DFT results

## HfNI, sheet, +1% biaxial strain in its plane
HSEsol results
computed smallest direct gap: 2.950 eV

## 4H-SiC (P63mc), +3% biaxial strain in the (0001) plane, other dimensions held
GFN1-xTB (tight binding) results
hole mass (harmonic mean over directions): 0.765 m_e
energy relative to the unstrained cell: 31.00 meV/atom
mean in-plane stress, positive in tension: 13.74 GPa
expt.: unstrained SiC (4H, P63mc): hole mass 1 m_e (300 K)